* interstitial H in amorphous Sn-Zn oxide (Sn:Zn = 1:1), mean over O sites bonded to 2 Sn + 1 Zn: r2SCAN (remark: a learned potential made the glass; not checked against measurements) ΔE relative to the O-site average, q = +1 -0.02 eV